We ran HISS on the cubic TiVMoCo (110) surface [F4̄3m] (4.2-Å-thick slab) and found that its work function is 4.23 eV. When the antifluorite dimagnesium carbide (110) surface (7.7-Å-thick slab) is calculated with HISS, the ionization energy is 4.34 eV. When the orthorhombic CsRbAuP (010) surface [Ama2] (19.0-Å-thick slab) is calculated with r2SCAN, the mean distance to the nearest neighbour is 2.904 Å, the distance between the film's outermost nuclei is 20.28 Å and the shortest distance between two atoms is 2.349 Å. When trigonal BiSeBr (bismuth selenobromide) [P3m1] is calculated with TPSS, the hole mass (harmonic mean over directions) is 1.014 m_e. We ran r2SCAN on the tetragonal Hf₅Co₄Pd (110) surface [P4/mmm] (8.8-Å-thick slab) and found that its mean distance to the nearest neighbour is 2.633 Å, its distance between the film's outermost nuclei is 6.963 Å and its shortest distance between two atoms is 2.497 Å. When a neutral In vacancy (site 2 of 4) in In4Ga3P6As [Imm2] (28-atom cell) is calculated with HSE06, the computed gap between filled and empty levels is 0.000 eV. We ran MACE-MPA-0 (machine-learned potential) on the hexagonal YbCuBi (101̄0) surface [P6₃mc] (15.9-Å-thick slab) and found that its surface energy is 0.84 J/m². We ran PBEsol on a neutral Ga vacancy in tetragonal Fe₇Ga [I4/mmm] (32-atom cell, Ga-rich growth conditions) and found that its formation energy is 2.92 eV. When a neutral Al vacancy (next to 5 Ag and 7 Al) in monoclinic Ag₃Al₅ [P2/m] (32-atom supercell) is calculated with MS-PBEl, the density of states within about 0.4 eV of the Fermi level is 0.329 states/eV per atom. When chalcopyrite cadmium germanium arsenide is calculated with B1WC (remark: doubtful: the run may have ended in a false, metastable or unconverged electronic or spin state), the computed gap between filled and empty levels is 0.199 eV. We ran HSEsol on the (010) surface of HfZr3N2 [Amm2] (11.4 Å film) (remark: doubtful: it includes the strain energy of another functional's geometry) and found that its surface energy is 2.39 J/m². We ran r2SCAN on SrMgPt2Sn [I-4m2] and found that its density of states within about 0.4 eV of the Fermi level is 0.445 states/eV per atom.